Computed values

Compound	Case	Method	Remark	Grafting energy per molecule from the vapour onto the ungrafted surface (favourable when negative) [eV]	Grafting energy per unit area from the vapour onto the ungrafted surface (negative = favourable) [eV/nm²]
clean (1̄11) surface of monoclinic HfO₂	ordered monolayer of the thiol C8H18S (R-SH → RS* + H*, R = octyl, H* on a surface anion), 2.29 molecules/nm², 1 per cell	rev-vdW-DF2	not checked against measurements	-2.16	-4.9